At the optB86b-vdW on r²SCAN geometries level, an Au substitutional on C (Au(C)) in zirconium carbide (ZrC) (space group Fm-3m, #225) (remark: not checked against measurements) shows a defect formation energy of dissolved Au, carbon chemical potential from diamond, Au from its bulk of 3.74 eV.
At the r²SCAN+rVV10 level, a surface Hf atom (bonded to 5 F and 2 O; 1.7 Å below the adsorbate-free surface's top heavy atom) beside reacted XeF2 (split into Xe (with no bond to the surface) and 2 × F (on Hf)) on amorphous HfO2 with 6.7 F per nm² (coverage 0.84 per nm²) (remark: one small patch, and a learned potential made the glass; the surface is metastable, as it has a lower form; other products may be lower) shows a length of the shortest hafnium–fluorine bond of 1.88 Å, a length of the longest hafnium–fluorine bond of 2.14 Å, a length of the shortest hafnium–oxygen bond of 2.16 Å and a length of the longest hafnium–oxygen bond of 2.21 Å.
At the RPBE on rescaled rev-vdW-DF2 geometries level, inward diffusion of B at the Mo(100) surface (1.3 B atoms/nm², from its most stable site on the surface to that up to 2.15 Å deep) (remark: not checked against measurements; the saddle leads to a state with a displaced host atom) shows an overall ΔE‡ (no ZPE correction) of 2.13 eV.
At the RPBE level, a Si dangling bond (backed by three Si, a model of the Pb1 centre) near the interface of SiO2/Si(001) (model 2) (1.1 Å into the Si from interface 2, total charge 0, reaction: Si• + HF → Si-F + H) (remark: one path at one site in one model; the released atom ends up bonded, not free; an end point may not be fully relaxed; the products have a lower arrangement; not checked against measurements) shows an ETS − EFS of 1.28 eV and a ΔE = E_final − E_initial of -0.15 eV.
According to rev-vdW-DF2, the reaction Ru(CH2CHCHCH2)(PhEt)* → Ru(CH2CHCHCH)(PhEt)* + H* on Ru(10-15) precovered with 1.2 PhEt per nm² (1.69 nm² cell, PhEt: ethylbenzene) has a breaking C-H bond distance at the TS of 1.48 Å, a ν_imag of the transition state (magnitude, slab frozen) of 868 cm-1, a net Bader charge on the adsorbate in the activated complex of -0.88 e and a zero-point vibrational energy correction to the forward reaction barrier of -0.11 eV.
According to r2SCAN, an O atom (bonded to 1 In and 2 Zn; 2.79 Å from the defect) at an O vacancy (charge +2; the missing O was bonded to 3 In and 1 Ga; nearest metals In at 2.4 Å, In at 2.5 Å, Ga at 2.6 Å, In at 2.8 Å and Zn at 3.4 Å) in amorphous In-Ga-Zn oxide (In:Ga:Zn = 5:1:6) (remark: not checked against measurements; a learned potential made the glass; without the cell's charged background, about 0.2 eV higher per unit of positive charge; with the core hole its sign may differ) has an initial-state oxygen 1s core-electron binding energy minus its mean value in the film without defects of -0.39 eV and a defect-induced initial-state shift in the O 1s binding energy of the same atom of 0.15 eV.
At the DD-r²SCAN level, a vacancy of Ti in rutile TiO2 (space group P42/mnm) (net spin 0 μB at charge -2 and 1 μB at charge -3, in a metastable form at charge -3) (remark: one charge is never the lowest (negative U); depends on the cell's size) shows a configuration-coordinate difference ΔQ between the q = -2 and q = -3 equilibrium geometries of 1.33 amu^½ Å and a ΔR_max between charge states -2 and -3 of 0.09 Å.
At the DD-PBE0 on HSE06 geometries level, a Pt substitutional on Si (Pt(Si)) in zinc blende SiC (3C polytype, charge 0, spin 1, about Cs symmetry, nucleus: C with 3 Si at 1.84 to 1.88 Å and 1 Pt at 2.04 Å, 2.04 Å from the atom with the most spin, mean of 2 alike) (remark: the ground state is unsure) shows an isotropic HFCC for ¹³C of 7.53 MHz, an anisotropic ¹³C HFC A_aniso (A∥ = A_iso + 2A_aniso) of 7.48 MHz and a Voronoi atomic spin population ρ of 0.191 electrons.
According to r²SCAN with semicore states, an O atom (bonded to 4 In at 2.10 to 2.27 Å) in In2O3 in the amorphous phase (defect-free, quenched sample 5) (remark: such values missed their lab check; a learned potential made the glass) has a nuclear quadrupole coupling constant C_Q of ¹⁷O of 2.83 MHz.
According to rev-vdW-DF2, the band of the Si-N stretch of N bonded to two C and Si (mixed with the symmetric N-C stretch of CH3 bonded to N; motion of the slab's own bonds; one mode per cell) at the reacting site after the step SiMe3(NMe2) → SiMe3* + NMe2* on bare α-quartz SiO2(0001), closed by siloxane bridges (1.4 nm² cell) (remark: such values missed their lab check in r2SCAN+rVV10; the product may have lower forms; less sure, as it couples to atoms that were held) has a harmonic frequency ω of 677 cm-1.
At the ωB97M-V//r²SCAN+rVV10 level, EtSH adsorbed on amorphous Si3N4 with 4.3 F and 4.3 NH per nm² (coverage 0.86 per nm², intact) (remark: not checked against measurements; one small patch, and a learned potential made the glass; the surface is metastable, as it has a lower form) shows an adsorption energy E_ads (negative = exothermic) of -0.62 eV.
According to HSE06 on r²SCAN geometries, an H atom (neighbours Zn at 1.64 Å (which has 3 O), Zn at 1.73 Å (3 O); nearest O at 2.56 and 2.69 Å) at an O vacancy with one H 3.9 Å away (charge -1; as H on metal; the missing O was bonded to 1 In and 3 Zn; the metals nearest to the vacant site are In at 1.7 Å, Zn at 1.8 Å, In at 2.4 Å, In at 2.5 Å and Zn at 3.2 Å) in non-crystalline In-Zn oxide of metal composition In:Zn = 1:2 (remark: such values missed their lab check, which had only other elements; a learned potential made the glass; it may ionize in a larger cell; metals trap two of the electrons, and in HSE06 such forms are almost never as stable as charge +1; includes a lasting rearrangement of the glass; the sign means little, as η is near 1) has a nuclear quadrupole coupling constant C_Q of ²H of 0.044 MHz and an EFG asymmetry parameter η of 0.95.
According to r²SCAN with half a core hole, an O atom (neighbours Ga at 1.90 Å (which has 4 O), Ga at 1.96 Å (4 O), In at 2.13 Å (5 O)) in non-crystalline In-Ga oxide of metal composition In:Ga = 1:1 (defect-free, quenched sample 8, 1 eV broadening, energy scale calibrated to ZnO's measured peak) (remark: not checked against measurements; a learned potential made the glass) has an absolute height of the 1st of 2 peaks in the oxygen K-edge absorption spectrum of 0.97 Mb and an O K-edge XAS peak cross-section (peak 2 of 2) of 1.46 Mb.
At the one-shot HSE06 on r²SCAN+rVV10 orbitals and geometries level, a free-standing (101) film of 6 cation layers cut from tetragonal (P42/nmc) Hf0.5Zr0.5O2 (indexed on a 3.6 × 3.6 × 5.2 Å cell, Hf and Zr in alternate planes, with 2 H2O taken up on each face, doped with 2 N for O and 1 O vacancy per 45 Å² cell, dopants in the outermost cation layer at the face with the higher vacuum level before doping) (remark: the same calculation in r2SCAN+rVV10 missed its lab check) shows a segregation energy relative to the middle of the film (negative if favorable) of -1.308 eV per N.
According to HISS, O-deficient site (V_O) with 2 H added, close to the a-HfO2/a-Al2O3 interface (0.1 Å into the amorphous Al2O3 from interface 1) (remark: one site in one model; a metastable level in HSE06; includes a wider rearrangement of the stack; the same calculation in HSE06 missed its lab check) has a +2/+1 CTL referenced to the VBM of amorphous HfO2 of 5.96 eV and a +1/0 CTL referenced to the VBM of amorphous HfO2 of 2.77 eV.
According to DD-r²SCAN, a N substitutional on O (N(O)) in monoclinic ZrO2 (space group P2_1/c, #14) (on the O site with 3 Zr neighbours at a mean 2.09 Å, net spin 0 μB at charge +3 and 1 μB at charge +2, in a metastable form at charge +2) (remark: one charge is never the lowest (negative U); the spin is unsure; a lower electronic state was found; the carrier changes its orbital on the way; one vibration describes it poorly; from an extrapolated curve; such barriers missed their lab check, and real ones can be far lower) has a classical barrier to electron trapping by the defect in charge state +3, from configuration-coordinate curves of 0.00 eV.
According to r²SCAN+rVV10, an O atom (bonded to H and C; donating an H bond to N) of intact adsorbed acetylacetone (enol) on bare GaN(10-10) (coverage 1.01 per nm²) (remark: at best metastable, as a reacted form is lower) has a length of the O–H bond of 1.01 Å, a length of the O–C bond of 1.39 Å, a d(H···N) of the donated H-bond of 1.71 Å and a height relative to the topmost heavy atom of the surface before adsorption of 1.9 Å.
At the r²SCAN+rVV10 level, Sn 5-mer on clean Ge(100) reconstructed p(2×2) with buckled dimers (lowest form found, unreacted with the surface) (remark: this method missed its lab check; the flat form isn't level) shows an energy per atom to break the cluster up completely into isolated adatoms on the surface of 0.36 eV, a single-atom removal energy, referenced to an isolated adatom on the surface of 0.31 eV, a mean adsorption energy per atom relative to free atoms (positive = exothermic) of 3.56 eV and an energy cost of dividing into two surface-bound clusters with 3 and 2 atoms of 0.01 eV.
According to HISS + transition-state theory with r²SCAN prefactors, interstitial H in amorphous In-Ga oxide (In:Ga = 2:1) (180-atom sample no. 5) (remark: a learned potential made the glass; the activation energy is too high, to judge by measurements) has a log10 of the diffusion pre-exponential factor D0 in cm²/s, charge state +1, 100 to 400 °C of -0.8.
At the HSE06 on r²SCAN geometries level, an O atom (bonded to 2 Ga and 1 Zn; 2.69 Å from the defect) at an O vacancy holding one H (charge +1; as H on metal; the missing O was bonded to 1 In and 2 Ga; nearest metals Ga at 1.8 Å, Ga at 1.9 Å, In at 2.4 Å, Ga at 3.2 Å and Ga at 3.5 Å) in amorphous indium gallium zinc oxide with an atomic ratio of In:Ga:Zn = 1:4:1 (remark: such values missed their lab check; a learned potential made the glass) shows a nuclear quadrupole coupling constant C_Q of ¹⁷O of -5.31 MHz.
At the r²SCAN+rVV10 level, zinc blende GaN with Fe on 4.17% of the cation sites (stress-free, one quasi-random Ga46Fe2N48 cell) (remark: not checked against measurements) shows a ΔE relative to wurtzite of 13.4 meV per formula unit.
At the r²SCAN on HSE06 geometries level, the Pt–Se complex (Pt(Si)–Se(Si)) in Si-I (charge 0, spin 1, about C3v symmetry, nucleus: Si with 4 Si at 2.36 Å, 7.7 Å from the atom with the most spin, mean of 6 alike) (remark: the ground state is unsure; sensitive to the k-mesh) shows a Voronoi atomic spin population ρ of 0.014 electrons.
According to r²SCAN+rVV10, the reaction Br(g) → Br(surface) on TiSi2(C54)(001), rearranged from the bare surface, at 11.5 adsorbed Br per nm² (1.57 nm² cell) (remark: not checked against measurements; a rebuilt layer, which a real surface needn't reach) has a mean energy of reaction for building up this coverage from zero of -3.01 eV.
According to LC-ωPBE-D3(BJ)/SMD//B3LYP-D4, water-induced Hf–O bond scission in aqueous Hf(OH)3-OHf(OH)3 (a molecular model of HfO2) (1 further explicit water, in pure water, hydrolysis) (remark: this method missed its lab check; includes the metal's uptake of water; the metal may hold too few waters; forms with a further bridge, which can be much lower, were left out) has a Gibbs free energy of association of the separated reactants into the reactant complex at 25 °C of -34.2 kJ mol⁻¹, a relative Gibbs free energy of the Hf–O cleavage TS at 25 °C (separated reactants = 0) of 11.8 kJ mol⁻¹ and a product-complex free energy at 25 °C, referenced to the free reactants of 8.7 kJ mol⁻¹.